{"compound": "IrFeCuO6", "space_group": "C2/c, no. 15", "method": "r²SCAN+U", "net moment [μB/atom]": 0.0}
{"compound": "CsPuMo2O8", "space_group": "P-3m1", "method": "r²SCAN+U", "net moment [μB/atom]": 0.4}